| crystal | system | method | remark | only stable charge state within the gap of amorphous In3GaZn2O8 [e] |
|---|---|---|---|---|
| silicon on the hafnium site near the interface of a-HfO2 on a-In3GaZn2O8 | layer: amorphous HfO2, distance from interface 1: 2.5 Å, bonded atoms: 8 O | TASK | one site in one model; shallow levels aren't counted | 0.00 |